First-principles data

| formula | system | functional | remark | Arrhenius activation energy E_a with the adsorbed state as initial state, T = 250 °C [eV] | lg(k/s⁻¹) for the reaction starting from the adsorbed state, 250 °C | log10(k_−1/s⁻¹) for the reverse step at 250 °C | Arrhenius activation energy of the gaseous product's desorption step, 250 °C [eV] | log10 of the first-order rate constant for desorption of the gaseous product in s⁻¹ at 250 °C | log10 of the reaction probability at 250 °C |
|---|---|---|---|---|---|---|---|---|---|
| amorphous SiO2 film surface with an areal OH density of 4.1/nm² | reaction Ru(chd)(CO)3 → Ru(chd)(CO)2* + CO (Ru(chd)(CO)3 = tricarbonyl(1,3-cyclohexadiene)ruthenium) at a full inhibitor layer of bis(dimethylamino)dimethylsilane (bound by SiMe2(NMe2)2 + H* → SiC4H12N* + C2H7N; 2.1 per nm²), less one molecule per cell,, 1.45 nm² supercell, gas pressure 10 Pa | transition-state theory on HSE06-D3(BJ)//r²SCAN+rVV10 | not checked against measurements; one patch of a glass that a learned potential made; the reference layer relaxed to a lower form; the slab has a lower form; with estimated vibrations | 1.58 | -0.7 | 10.9 | 0.24 | 11.1 | -12.8 |